Formula	System	Functional	Remark	d(C–H) [Å]	C-C bond distance [Å]	Height relative to the topmost heavy atom of the surface before adsorption [Å]
a-SiO2 functionalized with OH at 4.1 groups/nm²	C atom (in a molecule with no bond to the surface; bonded to 3 H and C; one of 2 alike) of intact adsorbed acetone, coverage 0.69 × 10¹⁴ cm⁻²	r²SCAN+rVV10	one small patch, and a learned potential made the glass; the surface is metastable, as it has a lower form; at best metastable, as a reacted form is lower	1.09	1.49	-0.4